Computed values

interstitial nitrogen just below the aluminum-terminated (110) surface of Al₃Ta, weakest-bound N at 4.3 atoms/nm² (3/cell), most stable subsurface site at depth ≤ 2.15 Å, others still adsorbed by rev-vdW-DF2 -> N height above the topmost atoms of the clean surface -0.77 Å, closest nitrogen–aluminum contact distance 1.86 Å, closest nitrogen–tantalum contact distance 2.02 Å, nearest-neighbor N–N distance between this atom and the rest of the layer 2.79 Å, Bader charge of the nitrogen atom -2.13 e